| formula | system | functional | remark | result |
|---|---|---|---|---|
| clean ruthenium (0001) surface | reaction [C11H26NSi]* + HfCp(NMe2)3 → NMe2* + [C11H26NSi]Hf(C5H5)(NMe2)2* (HfCp(NMe2)3 = (cyclopentadienyl)tris(dimethylamido)hafnium) at a full inhibitor layer of (dimethylamino)dimethyl(octyl)silane (bound by SiMe2(nOct)(NMe2) → SiC12H28N* + ½ H2; 1.9 per nm²), less one molecule per cell,, 1.57 nm² supercell, gas pressure 10 Pa | transition-state theory on rev-vdW-DF2//r2SCAN+rVV10 | not checked against measurements; from a constrained structure, not a true saddle; the final products' energy is unknown; the reference layer relaxed to a lower form; with estimated vibrations | log10 of the net rate per site in s⁻¹ at 150 °C, for this reaction in the absence of competing ones -31.3; log10 of the net rate per site in s⁻¹ at 250 °C, for this reaction in the absence of competing ones -26.6; log10 of the net rate per site in s⁻¹ at 350 °C, for this reaction in the absence of competing ones -23.4 |
| amorphous SiO2 with 4.1 OH per nm² | reaction O-[C10H23Si]* + HfCp(NMe2)3 → O-Hf(C5H5)(NMe2)2* + [C10H23Si]NMe2 (HfCp(NMe2)3 = (cyclopentadienyl)tris(dimethylamido)hafnium) at a full inhibitor layer of (dimethylamino)dimethyl(octyl)silane (bound by SiMe2(nOct)(NMe2) + H* → SiC10H23* + C2H7N; 2.8 per nm²), less one molecule per cell,, 1.45 nm² cell, gas at 10 Pa | transition-state theory on HSE06-D3(BJ)//r2SCAN+rVV10 | not checked against measurements; one patch of a glass that a learned potential made; the reference layer relaxed to a lower form; the slab has a lower form; with estimated vibrations | log10 of the net rate per site in s⁻¹ at 150 °C, for this reaction in the absence of competing ones -32.8; log10 of the net rate per site in s⁻¹ at 250 °C, for this reaction in the absence of competing ones -27.7; log10 of the net rate per site in s⁻¹ at 350 °C, for this reaction in the absence of competing ones -24.2 |
| aminated m-HfO2(001) slab carrying bridge-bonded NH2 (3.8 nm⁻²) and bridge-bonded OH (3.8 nm⁻²) | reaction N-H* + Ru(tmm)(CO)3 → N-Ru(CO)3(tmm·H)* (Ru(tmm)(CO)3 = tricarbonyl(trimethylenemethane)ruthenium), cell footprint 1.06 nm² | r2SCAN+rVV10 | the slab has a lower form | bond distance of the new H-C bond in the final state 1.09 angstrom; bond distance of the new Ru-N bond in the final state 2.20 angstrom |
| OH-terminated a-MoO3 (4.1 OH/nm²) as a model for molybdenum native oxide | reaction O-[C4H12NSi]* + Ru(EtCp)2 → O-Ru(EtCp)* + [C4H12NSi]EtCp (Ru(EtCp)2 = bis(ethylcyclopentadienyl)ruthenium) at a full inhibitor layer of bis(dimethylamino)dimethylsilane (bound by SiMe2(NMe2)2 + H* → SiC4H12N* + C2H7N; 2.0 per nm²), cell footprint 1.46 nm² | r2SCAN+rVV10 | not checked against measurements; a structure isn't fully relaxed; from a constrained structure, not a true saddle; one patch of a glass that a learned potential made | apparent barrier (transition state vs. separated reactants) 2.18 eV; Ea from the adsorbed state 2.94 eV |
| amorphous InGaZnO4 with 6.9 OH/nm² | reaction [C6H5N]H* + Ru(EtCp)2 → [C6H5N]Ru(EtCp)* + EtCpH (Ru(EtCp)2 = bis(ethylcyclopentadienyl)ruthenium) at a full inhibitor layer of aniline (bound by aniline + OH* → C6H6N* + H2O; 4.3 per nm²), less one molecule per cell,, 1.16 nm² supercell, gas pressure 10 Pa | transition-state theory on optB88-vdW//r2SCAN+rVV10 | not checked against measurements; a higher saddle may lie on the way; crowded by its periodic images; one patch of a glass that a learned potential made; the slab has a lower form; with estimated vibrations | log k (base 10, k in s⁻¹) for the surface reaction from the adsorbed state at 250 °C -26.0 |
| clean molybdenum (110) surface | reaction MoCl5 → MoCl4* + Cl* at a full inhibitor layer of benzenethiol (bound by PhSH → C6H5S* + ½ H2; 2.0 per nm²), less one molecule per cell,, cell footprint 1.54 nm² | rev-vdW-DF2//r2SCAN+rVV10 | not checked against measurements; its electronic state is in doubt | Ea from the adsorbed state 0.11 eV |
| clean tungsten (110) surface | reaction Mo(cht)(CO)3 → C10H7MoO3* + H* (by C-H scission; Mo(cht)(CO)3 = tricarbonyl(cycloheptatriene)molybdenum) at a full inhibitor layer of butanal (bound by butanal → C4H7O* + ½ H2; 4.0 per nm²), 1.48 nm² supercell, gas pressure 10 Pa | transition-state theory on optB88-vdW//r2SCAN+rVV10 | not checked against measurements; with estimated vibrations | log k (base 10, k in s⁻¹) for the surface reaction from the adsorbed state at 250 °C -13.8 |
| clean cobalt (0001) surface | reaction Ru(chd)(CO)3 → C9H7O3Ru* + H* (by C-H scission; Ru(chd)(CO)3 = tricarbonyl(1,3-cyclohexadiene)ruthenium), 0.84 nm² supercell, gas pressure 10 Pa | transition-state theory on optB88-vdW//r2SCAN+rVV10 | r2SCAN+rVV10 missed its lab check on sticking probabilities; a higher saddle may lie on the way; a lower path may exist; assumes that the H is carried off; with estimated vibrations | log10 of the net rate per site in s⁻¹ at 150 °C, for this reaction in the absence of competing ones 4.2; log10 of the net rate per site in s⁻¹ at 250 °C, for this reaction in the absence of competing ones 4.2; log10 of the net rate per site in s⁻¹ at 350 °C, for this reaction in the absence of competing ones 4.1; log10 of the net rate per site in s⁻¹ at 450 °C, for this reaction in the absence of competing ones 4.1 |